Compound, Symmetry, experiment, Theory, E_form [eV atom⁻¹]
Sr2CuNiN2, P2_1/m, -, DFT-r2SCAN, -0.60
orthorhombic Ba2SiO4, -, "formation enthalpy = -2272.3 kJ/mol, or -3.3644 eV/atom (orthorhombic, 298 K)", DFT-r2SCAN, -3.26